Relaxed structures from a DFT study of a Si vacancy near the interface of SiO2 on Si(111)

They can include metastable forms and reference structures, such as a clean host or a free molecule. Learned potentials proposed many of the starting structures, and made any amorphous part.

A periodic cell (H6O85Si181, charge +1, net moment 1 μB), relaxed in r2SCAN:
272
Lattice="11.5491 0 0 0 13.3358 0 -0.2515 0.7446 30.4363" pbc="T T T"
Si 9.364 3.618 0.538
Si 7.547 0.2 0.66
Si 11.38 0.262 0.689
Si 3.689 6.904 0.713
Si 11.518 6.902 0.709
Si 1.819 10.275 0.69
Si 9.55 10.264 0.653
Si 5.569 10.358 0.659
Si 7.54 6.817 0.819
Si 3.722 0.428 0.909
Si 1.825 3.459 0.869
Si 5.397 3.497 1.174
Si 7.549 9.153 1.312
Si 7.488 2.444 1.446
Si 11.296 2.504 1.407
Si 1.811 12.518 1.436
Si 1.824 5.737 1.507
Si 9.552 5.799 1.458
Si 3.726 9.143 1.463
Si 11.461 9.144 1.466
Si 9.486 12.469 1.482
Si 5.582 5.798 1.601
Si 5.632 12.526 1.553
Si 3.469 2.436 2.228
Si 11.256 2.524 3.741
Si 7.627 9.133 3.715
Si 7.432 2.428 3.819
Si 1.823 5.757 3.842
Si 9.556 5.785 3.81
Si 3.775 9.101 3.814
Si 11.505 9.194 3.811
Si 9.572 12.482 3.828
Si 2.008 12.605 3.785
Si 5.657 5.822 3.917
Si 5.738 12.416 3.89
Si 2.999 1.48 4.418
Si 9.423 1.366 4.612
Si 7.609 4.674 4.596
Si 11.467 4.665 4.645
Si 1.855 8.011 4.606
Si 5.722 8.067 4.633
Si 9.565 8.053 4.574
Si 3.806 11.313 4.615
Si 7.686 11.319 4.612
Si 0.031 11.472 4.59
Si 5.489 1.264 4.722
Si 3.743 4.73 4.689
Si 2.059 1.475 6.78
Si 9.58 8.052 6.945
Si -0.016 11.399 6.933
Si 5.777 1.334 7.035
Si 9.603 1.376 6.95
Si -0.047 4.699 6.987
Si 3.818 4.687 7.008
Si 7.66 4.712 6.951
Si 1.879 8.029 6.953
Si 5.747 8.065 6.979
Si 7.676 11.35 6.966
Si 3.807 11.372 6.977
Si 0.065 0.322 7.609
Si 9.575 3.594 7.749
Si -0.046 6.932 7.746
Si 3.82 6.949 7.738
Si 1.878 10.255 7.745
Si 7.713 0.23 7.768
Si 3.833 0.263 7.79
Si 1.892 3.606 7.763
Si 5.762 3.581 7.759
Si 7.662 6.936 7.76
Si 5.741 10.28 7.776
Si 9.614 10.275 7.752
Si -0.001 0.281 10.024
Si 1.892 3.587 10.116
Si 5.768 3.595 10.103
Si 9.585 3.601 10.095
Si -0.028 6.933 10.107
Si 3.82 6.917 10.096
Si 7.663 6.938 10.126
Si 1.868 10.24 10.097
Si 5.744 10.267 10.128
Si 9.607 10.271 10.116
Si 7.679 13.574 10.113
Si 3.811 0.26 10.153
Si -0.047 2.482 10.865
Si 3.837 2.511 10.884
Si 7.683 2.461 10.883
Si 1.899 5.813 10.896
Si 5.733 5.807 10.905
Si 9.597 5.828 10.881
Si -0.048 9.138 10.943
Si 3.804 9.149 10.864
Si 7.68 9.17 10.91
Si 1.873 12.462 10.87
Si 5.751 12.484 10.927
Si 9.612 12.499 10.9
Si -0.048 2.478 13.213
Si 3.849 2.537 13.231
Si 7.696 2.457 13.231
Si 9.612 5.831 13.229
Si 3.794 9.143 13.208
Si 1.858 12.442 13.219
Si 1.909 5.811 13.262
Si 5.722 5.794 13.266
Si -0.067 9.128 13.321
Si 7.678 9.168 13.273
Si 5.739 12.483 13.292
Si 9.56 12.494 13.295
Si 1.918 1.367 13.838
Si 7.696 4.692 13.935
Si 5.731 8.043 13.943
Si 5.748 1.398 14.019
Si -0.025 4.696 14.01
Si 3.797 11.352 14.014
Si 9.607 1.383 14.11
Si 1.897 8.029 14.051
Si 9.542 8.011 14.139
Si -0.085 11.368 14.067
Si 3.8 4.725 14.176
Si 7.634 11.362 14.165
Si 1.952 1.341 16.122
Si 7.717 4.653 16.251
Si 5.714 8.035 16.26
Si 5.737 1.405 16.362
Si -0.001 4.708 16.359
Si 1.899 8.031 16.407
Si 3.757 11.335 16.367
Si 11.395 11.359 16.426
Si 9.627 1.4 16.509
Si 9.495 7.944 16.539
Si 3.794 4.727 16.621
Si 7.569 11.334 16.596
Si 3.82 13.576 17.027
Si 1.832 3.451 17.141
Si 1.783 10.27 17.104
Si 0.093 13.618 17.066
Si 5.821 3.634 17.153
Si 9.639 3.671 17.24
Si 7.463 6.783 17.167
Si -0.02 6.919 17.17
Si 7.628 13.641 17.181
Si 3.871 7.042 17.3
Si 5.576 10.146 17.273
Si 9.504 10.17 17.309
H 3.772 13.607 18.507
O 0.573 0.457 18.644
O 1.53 3.008 18.717
O 6.913 6.459 18.713
O 1.665 10.309 18.737
O 7.432 0.529 18.803
O 6.159 3.861 18.76
O 9.754 3.898 18.879
O 4.151 7.423 18.904
O 5.265 9.832 18.885
O 9.547 9.989 18.958
Si 1.214 1.646 19.543
Si 0.185 6.809 19.502
Si 6.568 5.159 19.655
H 1.224 5.824 19.879
Si 4.557 8.706 19.851
O 10.267 6.269 20.038
O 0.616 8.276 20.103
O 7.952 11.69 20.137
Si 9.537 4.816 20.213
Si 1.631 9.551 20.158
Si 8.035 13.3 20.179
O 2.566 1.125 20.254
O 9.564 13.779 20.331
Si 8.898 10.401 20.383
O 7.942 4.896 20.461
O 3.161 9.176 20.521
O 0.141 1.922 20.711
O 5.31 5.344 20.672
O 8.002 9.233 21.041
O 5.554 8.447 21.122
O 1.129 10.62 21.249
O 7.237 0.546 21.427
Si 10.663 0.892 21.422
O 10.057 10.743 21.431
O 4.789 1.441 21.538
O 10.152 4.16 21.535
Si 3.19 1.498 21.688
O -0.105 12.907 21.914
Si 6.727 9.129 22.036
Si -0.107 11.296 22.021
O 2.712 2.986 22.134
Si 5.183 5.489 22.282
Si 6.028 0.89 22.404
O 10.028 1.764 22.638
O 1.389 6.811 22.566
O 6.303 10.588 22.588
O 6.641 6.059 22.67
O 3.939 6.434 22.753
O 2.68 13.792 22.829
Si 10.433 3.328 22.877
H 0.59 7.201 22.927
O 5.101 4.088 23.091
O 5.555 12.941 23.228
O 0.42 3.424 23.278
O 7.125 8.375 23.435
O 6.537 1.965 23.483
Si 1.99 3.398 23.534
Si 2.547 6.348 23.605
O -0.019 10.867 23.563
Si 6.022 11.545 23.853
Si 7.03 6.864 23.999
O 9.662 3.969 24.128
O 2.441 4.82 24.092
Si 5.947 3.272 24.197
Si 2.286 0.708 24.386
O 8.422 6.3 24.635
O 0.763 13.595 24.629
O 2.363 2.296 24.659
O 7.194 4.047 24.84
O 4.802 11.034 24.776
O 7.309 11.747 24.834
O 2.277 10.874 24.947
H 9.857 13.157 24.918
O 5.791 6.593 25.036
O 2.352 7.181 24.995
Si 0.691 10.604 24.975
Si 8.626 4.734 25.07
O 0.535 9.044 25.315
O 3.311 13.241 25.344
O 4.968 2.926 25.439
Si 3.535 11.652 25.565
Si 11.133 13.108 25.627
Si 1.439 7.95 26.083
O 0.002 11.589 26.061
Si 7.493 11.937 26.434
O 9.083 4.627 26.621
Si 5.729 6.305 26.631
O 11.053 0.718 26.924
O 0.316 7.125 26.945
O 8.908 11.286 26.893
O 7.408 13.493 26.862
Si 5.085 3.318 27.001
O 5.823 4.762 27.104
O 7.014 7.129 27.123
O 4.344 6.836 27.235
O 2.43 8.6 27.196
O 6.342 11.142 27.217
O 3.748 11.43 27.16
O 8.511 2.329 27.742
O 3.649 3.404 27.724
O 5.92 2.176 27.771
O 10.609 9.372 27.793
O 10.917 3.187 27.925
Si 9.373 3.676 27.896
Si 7.276 1.334 27.958
Si 3.707 8.07 28.034
Si 4.992 10.825 28.003
Si -0.012 1.695 28.094
O 1.591 1.842 28.08
O 9.439 7.045 28.096
Si 10.881 7.78 28.059
Si 9.3 10.284 28.097
O 4.815 9.23 28.161
Si 7.947 7.64 28.3
O 8.07 9.25 28.346
Si 2.713 2.721 28.834
O 9.031 4.39 29.321
O 7.3 0.739 29.462
O 11.053 1.022 29.485
O -0.011 7.604 29.523
O 3.3 7.583 29.514
O 9.483 11.147 29.452
O 5.088 11.435 29.494
H 1.581 11.009 29.634
O 2.007 3.877 29.743
O 7.223 7.174 29.657
O 3.564 1.712 29.79
H 4.715 4.127 30.189

A periodic cell (H6O85Si181, charge -2), relaxed in r2SCAN:
272
Lattice="11.5491 0 0 0 13.3358 0 -0.2515 0.7446 30.4363" pbc="T T T"
H 4.66 3.151 0.286
Si 9.318 3.576 0.507
Si 1.76 10.068 0.593
Si 7.522 0.172 0.685
Si 11.344 0.22 0.666
Si 9.546 10.216 0.685
Si 5.551 10.341 0.69
Si 3.713 6.838 0.766
Si 11.537 6.786 0.751
Si 7.56 6.807 0.852
Si 3.548 0.308 0.986
Si 1.766 3.315 0.972
Si 7.535 9.142 1.34
Si 1.71 12.27 1.304
Si 11.185 2.487 1.368
Si 7.53 2.413 1.477
Si 5.426 3.448 1.519
Si 9.547 5.736 1.467
Si 11.427 9.023 1.49
Si 3.711 9.091 1.474
Si 9.463 12.431 1.489
Si 5.569 12.526 1.546
Si 1.864 5.63 1.56
Si 5.627 5.782 1.655
Si 2.4 1.688 2.713
Si 4.278 2.756 3.518
Si 1.919 12.66 3.642
Si 0.17 2.482 3.689
Si 7.671 9.21 3.744
Si 7.836 2.453 3.838
Si 9.641 5.81 3.83
Si -0.025 9.193 3.835
Si 3.806 9.211 3.833
Si 9.616 12.514 3.835
Si 1.921 5.813 3.89
Si 5.747 12.527 3.877
Si 5.754 5.932 3.97
Si 0.046 11.464 4.543
Si 5.86 1.42 4.627
Si 9.795 1.402 4.59
Si 0 4.665 4.595
Si 7.699 4.714 4.592
Si 1.895 8.059 4.602
Si 9.582 8.066 4.569
Si 5.763 8.158 4.636
Si 7.685 11.408 4.6
Si 3.758 11.46 4.56
Si 3.868 4.754 4.682
Si 1.881 1.383 6.647
Si 9.587 8.063 6.942
Si -0.022 11.431 6.916
Si 3.787 11.437 6.938
Si 5.732 1.382 6.973
Si 9.648 1.37 6.95
Si -0.001 4.689 6.953
Si 3.802 4.683 7.012
Si 7.687 4.723 6.95
Si 1.891 8.057 6.952
Si 5.74 8.093 6.985
Si 7.669 11.381 6.957
Si 0.056 0.314 7.723
Si 3.727 0.339 7.704
Si 7.683 0.279 7.712
Si 1.886 3.497 7.715
Si 5.764 3.608 7.736
Si 9.606 3.602 7.723
Si -0.034 6.928 7.714
Si 3.813 6.932 7.728
Si 7.662 6.953 7.744
Si 1.874 10.285 7.716
Si 5.714 10.318 7.745
Si 9.613 10.293 7.724
Si -0.043 0.261 10.085
Si 3.813 0.283 10.08
Si 7.671 0.259 10.075
Si 1.89 3.602 10.068
Si 5.766 3.605 10.082
Si 9.597 3.611 10.075
Si -0.024 6.944 10.081
Si 3.814 6.941 10.083
Si 7.66 6.951 10.111
Si 1.867 10.267 10.075
Si 5.733 10.299 10.103
Si 9.598 10.286 10.096
Si 3.798 9.168 10.848
Si -0.042 2.49 10.857
Si 3.827 2.521 10.854
Si 7.685 2.478 10.86
Si 1.897 5.817 10.877
Si 5.726 5.819 10.882
Si 9.599 5.84 10.86
Si -0.051 9.152 10.914
Si 7.667 9.186 10.884
Si 1.881 12.483 10.858
Si 5.736 12.514 10.9
Si 9.575 12.501 10.919
Si -0.052 2.491 13.202
Si 3.846 2.547 13.204
Si 7.694 2.469 13.211
Si 1.904 5.825 13.244
Si 5.717 5.806 13.245
Si 9.61 5.844 13.212
Si 3.789 9.161 13.194
Si 1.863 12.453 13.204
Si -0.072 9.141 13.298
Si 7.667 9.181 13.254
Si 5.734 12.498 13.27
Si 9.533 12.495 13.301
Si 1.915 1.378 13.827
Si 7.69 4.704 13.92
Si 5.723 8.053 13.931
Si 5.745 1.411 14.002
Si -0.028 4.709 14.001
Si 1.891 8.041 14.036
Si -0.091 11.38 14.047
Si 3.795 11.364 14.009
Si 9.6 1.391 14.098
Si 9.534 8.025 14.121
Si 3.794 4.732 14.154
Si 7.615 11.368 14.166
Si 1.948 1.35 16.111
Si 7.708 4.665 16.238
Si 5.737 1.414 16.348
Si 5.706 8.043 16.252
Si -0.008 4.714 16.352
Si 1.895 8.041 16.396
Si 3.754 11.343 16.363
Si 11.39 11.366 16.412
Si 9.621 1.404 16.499
Si 9.483 7.959 16.529
Si 3.788 4.732 16.605
Si 7.555 11.337 16.594
Si 3.818 13.587 17.019
Si 1.826 3.457 17.137
Si 5.814 3.64 17.144
Si 1.777 10.277 17.1
Si 0.088 13.623 17.056
Si 9.628 3.676 17.223
Si 7.454 6.791 17.164
Si -0.031 6.929 17.158
Si 7.621 13.644 17.177
Si 3.862 7.045 17.29
Si 5.567 10.151 17.274
Si 9.495 10.184 17.308
H 3.778 13.622 18.499
O 0.57 13.79 18.642
O 1.53 3.009 18.723
O 6.904 6.463 18.72
O 1.654 10.311 18.74
O 7.426 0.52 18.81
O 6.149 3.864 18.76
O 9.737 3.899 18.87
O 4.142 7.42 18.904
O 5.256 9.834 18.894
O 9.536 10.017 18.968
Si 1.218 1.641 19.533
Si 0.17 6.81 19.484
Si 6.558 5.16 19.652
Si 4.546 8.702 19.846
H 1.206 5.825 19.874
O 10.255 6.268 20.038
O 0.606 8.27 20.108
Si 9.525 4.814 20.2
Si 1.621 9.544 20.152
O 7.938 11.698 20.192
Si 8.031 13.308 20.186
O 2.57 1.12 20.252
O 9.567 13.77 20.328
Si 8.887 10.403 20.395
O 7.931 4.897 20.466
O 3.15 9.169 20.523
O 0.153 1.903 20.718
O 5.301 5.336 20.678
O 7.992 9.225 21.043
O 5.54 8.444 21.127
O 1.12 10.607 21.254
O 7.249 0.591 21.432
Si 10.668 0.877 21.418
O 4.79 1.442 21.544
O 10.149 4.142 21.513
O 10.047 10.721 21.455
Si 3.189 1.492 21.687
O -0.114 12.886 21.919
Si 6.716 9.12 22.039
Si -0.113 11.275 22.035
O 2.698 2.975 22.136
Si 5.167 5.479 22.288
Si 6.032 0.899 22.413
O 10.028 1.75 22.63
O 1.372 6.804 22.592
O 6.305 10.581 22.593
O 6.619 6.054 22.677
O 3.921 6.422 22.761
O 2.691 13.78 22.825
Si 10.418 3.319 22.862
H 0.59 7.222 22.961
O 5.081 4.08 23.1
O 5.579 12.932 23.217
O 0.402 3.424 23.277
O 7.105 8.364 23.439
O 6.51 1.966 23.512
Si 1.972 3.385 23.535
Si 2.535 6.338 23.625
O -0.01 10.843 23.575
Si 6.038 11.54 23.861
Si 7.011 6.854 24.011
O 9.622 3.958 24.093
O 2.426 4.804 24.096
Si 5.915 3.274 24.227
Si 2.287 0.688 24.383
O 8.416 6.293 24.613
O 0.768 13.556 24.602
O 2.342 2.277 24.653
O 7.17 4.054 24.844
O 4.807 11.036 24.768
O 7.325 11.735 24.839
H 9.869 13.134 24.923
O 2.349 7.163 25.015
Si 0.705 10.592 24.993
O 2.289 10.87 24.951
Si 8.612 4.728 25.061
O 5.786 6.576 25.055
O 0.557 9.033 25.332
O 3.319 13.233 25.342
O 4.93 2.937 25.46
Si 3.548 11.644 25.579
Si 11.146 13.103 25.633
Si 1.443 7.932 26.12
O 0.017 11.584 26.072
Si 7.512 11.914 26.45
O 9.093 4.628 26.592
Si 5.729 6.278 26.659
O 11.09 0.749 26.89
O 8.926 11.258 26.897
O 7.428 13.469 26.868
Si 5.063 3.289 27.043
O 0.313 7.106 26.957
O 5.809 4.732 27.122
O 7.032 7.077 27.135
O 4.344 6.819 27.244
O 2.438 8.573 27.224
O 6.343 11.122 27.201
O 3.765 11.421 27.165
O 8.5 2.33 27.672
O 5.918 2.129 27.751
O 3.651 3.359 27.798
O 10.622 9.342 27.814
O 10.903 3.195 27.902
Si 9.357 3.676 27.883
Si 7.292 1.319 27.965
Si 5.007 10.807 28.022
Si -0.026 1.706 28.11
O 1.575 1.85 28.134
O 9.446 7.024 28.108
Si 10.892 7.75 28.102
Si 3.719 8.047 28.073
O 4.828 9.211 28.134
Si 9.308 10.255 28.117
Si 7.953 7.613 28.321
O 8.068 9.224 28.302
Si 2.706 2.694 28.933
O 8.965 4.399 29.272
O 10.962 1.01 29.446
O 7.331 0.751 29.465
O 0.01 7.55 29.546
O 3.343 7.561 29.547
H 1.538 10.642 29.544
O 9.472 11.109 29.468
O 5.112 11.409 29.5
O 7.219 7.184 29.671
O 2.034 3.858 29.833
O 3.522 1.678 29.89

A periodic cell (H6O85Si181, charge +2), relaxed in HSE06:
272
Lattice="11.5491 0 0 0 13.3358 0 -0.2515 0.7446 30.4363" pbc="T T T"
Si 9.386 3.622 0.516
Si 7.54 0.191 0.645
Si 11.349 0.25 0.7
Si 3.709 6.889 0.716
Si 11.537 6.868 0.708
Si 1.808 10.219 0.706
Si 9.537 10.227 0.658
Si 5.568 10.322 0.662
Si 7.547 6.802 0.837
Si 3.742 0.383 0.885
Si 1.891 3.445 0.855
Si 5.451 3.494 1.081
Si 7.538 9.128 1.331
Si 7.527 2.438 1.424
Si 11.339 2.507 1.394
Si 1.793 12.501 1.403
Si 1.851 5.716 1.516
Si 9.562 5.788 1.46
Si 3.726 9.123 1.487
Si 11.445 9.105 1.471
Si 9.464 12.439 1.464
Si 5.634 12.491 1.53
Si 5.589 5.772 1.611
Si 3.57 2.375 2.097
Si 11.058 2.707 3.685
Si 7.594 9.12 3.73
Si 1.848 12.093 3.686
Si 7.542 2.478 3.792
Si 9.546 5.76 3.804
Si 3.755 9.115 3.832
Si 11.472 9.091 3.811
Si 9.512 12.465 3.803
Si 1.881 5.773 3.863
Si 5.627 5.787 3.931
Si 5.704 12.484 3.868
Si 3.495 2.302 4.462
Si 7.608 4.691 4.618
Si 1.848 8.01 4.636
Si 9.523 8.017 4.596
Si 7.621 11.324 4.622
Si 11.415 11.34 4.633
Si 5.666 1.334 4.735
Si 9.458 1.337 4.651
Si 11.507 4.732 4.697
Si 5.696 8.04 4.652
Si 3.817 11.352 4.675
Si 3.734 4.65 4.789
Si 2.116 1.498 6.727
Si 9.63 1.397 6.983
Si -0.035 4.712 7.033
Si 7.668 4.728 6.972
Si 1.884 8.043 6.982
Si 5.747 8.081 6.998
Si 9.58 8.052 6.963
Si -0.026 11.398 6.97
Si 3.804 11.386 7.027
Si 7.672 11.369 6.976
Si 5.838 1.369 7.054
Si 3.831 4.776 7.094
Si 0.098 0.34 7.588
Si 7.744 0.239 7.794
Si 3.874 0.293 7.763
Si 1.919 3.62 7.765
Si 5.765 3.613 7.782
Si 9.578 3.615 7.767
Si -0.042 6.951 7.771
Si 3.824 6.995 7.804
Si 7.659 6.95 7.778
Si 1.871 10.262 7.763
Si 5.747 10.29 7.79
Si 9.598 10.279 7.767
Si 0.019 0.298 10.017
Si 3.823 0.288 10.139
Si 7.697 0.254 10.131
Si 1.9 3.591 10.123
Si 5.781 3.613 10.119
Si 9.592 3.617 10.111
Si -0.025 6.947 10.125
Si 3.822 6.954 10.141
Si 7.664 6.951 10.14
Si 1.868 10.258 10.114
Si 5.745 10.284 10.14
Si 9.604 10.28 10.127
Si -0.041 2.493 10.864
Si 3.849 2.528 10.887
Si 7.692 2.477 10.893
Si 1.903 5.824 10.897
Si 5.735 5.825 10.917
Si 9.6 5.843 10.89
Si -0.049 9.153 10.95
Si 3.804 9.177 10.889
Si 7.678 9.181 10.917
Si 1.889 12.482 10.864
Si 5.758 12.502 10.919
Si 9.628 12.511 10.896
Si -0.043 2.491 13.213
Si 7.702 2.472 13.236
Si 3.855 2.553 13.234
Si 9.616 5.846 13.235
Si 3.795 9.169 13.223
Si 1.867 12.461 13.215
Si 1.911 5.82 13.262
Si 5.724 5.809 13.272
Si -0.066 9.143 13.323
Si 7.679 9.181 13.274
Si 5.741 12.504 13.285
Si 9.571 12.509 13.288
Si 1.923 1.383 13.828
Si 7.698 4.707 13.932
Si 5.731 8.059 13.938
Si 5.753 1.414 14.017
Si -0.021 4.708 14.008
Si 1.898 8.041 14.041
Si 3.803 11.375 14.016
Si 9.613 1.395 14.103
Si 9.544 8.026 14.137
Si -0.078 11.383 14.059
Si 7.639 11.378 14.146
Si 3.802 4.739 14.175
Si 1.956 1.356 16.11
Si 7.718 4.666 16.243
Si 5.716 8.05 16.25
Si 5.741 1.421 16.359
Si 0.004 4.72 16.356
Si 1.899 8.043 16.392
Si 3.758 11.357 16.364
Si 11.395 11.374 16.415
Si 9.632 1.414 16.495
Si 9.497 7.956 16.532
Si 3.794 4.742 16.616
Si 7.57 11.348 16.571
Si 0.096 13.633 17.047
Si 3.822 13.596 17.018
Si 1.836 3.46 17.137
Si 5.821 3.651 17.145
Si 1.783 10.282 17.084
Si 9.64 3.685 17.224
Si 7.464 6.796 17.152
Si -0.018 6.932 17.16
Si 7.634 13.65 17.161
Si 3.872 7.06 17.286
Si 5.578 10.162 17.254
Si 9.5 10.182 17.294
H 3.765 13.639 18.497
O 0.575 0.469 18.619
O 1.543 3.005 18.709
O 6.155 3.884 18.748
O 6.915 6.471 18.692
O 1.662 10.311 18.711
O 7.447 0.522 18.781
O 9.749 3.916 18.857
O 4.153 7.451 18.882
O 5.274 9.849 18.862
O 9.527 10.002 18.938
Si 1.217 1.645 19.532
Si 0.199 6.818 19.493
Si 6.572 5.178 19.641
Si 4.563 8.729 19.831
H 1.244 5.837 19.858
O 10.288 6.269 20.028
O 0.634 8.283 20.087
Si 1.638 9.564 20.137
O 7.957 11.697 20.137
Si 9.541 4.827 20.195
Si 8.034 13.304 20.166
O 2.56 1.115 20.251
O 9.556 13.789 20.33
O 7.949 4.922 20.439
Si 8.897 10.406 20.372
O 3.17 9.204 20.495
O 0.141 1.911 20.698
O 5.321 5.363 20.664
O 8.001 9.246 21.039
O 5.555 8.471 21.104
O 1.133 10.638 21.219
O 7.216 0.55 21.397
Si 10.66 0.891 21.414
O 10.067 10.73 21.411
O 10.141 4.155 21.514
O 4.769 1.415 21.551
Si 3.172 1.48 21.691
O -0.124 12.901 21.914
Si 6.727 9.135 22.029
Si -0.104 11.29 22.002
O 2.701 2.967 22.136
Si 5.185 5.491 22.273
Si 6.027 0.884 22.395
O 10.038 1.768 22.63
O 1.393 6.798 22.564
O 6.295 10.582 22.604
O 6.638 6.055 22.677
O 3.942 6.427 22.757
O 2.652 13.782 22.833
Si 10.429 3.333 22.857
H 0.589 7.169 22.926
O 5.104 4.085 23.07
O 5.584 12.943 23.243
O 0.411 3.45 23.264
O 7.129 8.371 23.419
O 6.547 1.971 23.456
Si 1.976 3.393 23.525
O 0.002 10.844 23.538
Si 2.548 6.334 23.599
Si 6.023 11.54 23.863
Si 7.031 6.869 23.995
O 9.65 3.972 24.105
O 2.445 4.807 24.085
Si 5.95 3.269 24.171
Si 2.263 0.705 24.387
O 8.417 6.298 24.636
O 2.33 2.291 24.655
O 0.746 13.589 24.653
O 7.186 4.046 24.831
O 4.798 11.048 24.788
O 7.306 11.723 24.854
H 9.839 13.154 24.931
Si 8.62 4.729 25.049
O 5.8 6.618 25.045
O 2.344 7.157 24.995
Si 0.692 10.583 24.957
O 2.275 10.866 24.961
O 0.54 9.026 25.308
O 3.292 13.243 25.344
O 4.968 2.908 25.407
Si 3.526 11.659 25.566
Si 11.118 13.078 25.632
O -0.02 11.554 26.038
Si 1.433 7.929 26.076
Si 7.495 11.927 26.444
O 9.081 4.605 26.602
Si 5.722 6.291 26.627
O 0.307 7.112 26.943
O 8.9 11.264 26.91
O 7.439 13.486 26.864
Si 5.079 3.295 26.965
O 11.038 13.981 26.964
O 5.794 4.744 27.08
O 4.344 6.82 27.246
O 7.01 7.081 27.157
O 2.416 8.568 27.202
O 3.743 11.445 27.164
O 6.341 11.168 27.255
O 5.924 2.161 27.736
O 3.651 3.357 27.708
O 8.511 2.327 27.776
O 10.604 9.35 27.815
Si 7.276 1.328 27.945
O 10.925 3.156 27.874
Si 9.39 3.663 27.87
Si 3.707 8.062 28.024
Si 4.978 10.823 27.997
Si -0.016 1.669 28.078
O 1.583 1.809 28.06
O 9.44 7.027 28.111
Si 10.88 7.76 28.061
O 4.808 9.228 28.12
Si 9.29 10.255 28.101
Si 7.948 7.614 28.311
O 8.063 9.223 28.347
Si 2.711 2.677 28.807
O 9.102 4.379 29.311
O 7.274 0.743 29.457
O 11.063 1.058 29.509
O -0.011 7.573 29.528
O 3.328 7.605 29.525
O 9.471 11.105 29.468
O 5.056 11.39 29.51
O 2.015 3.836 29.726
O 7.244 7.162 29.683
H 1.571 11.007 29.652
O 3.534 1.642 29.762
H 4.863 4.151 30.071
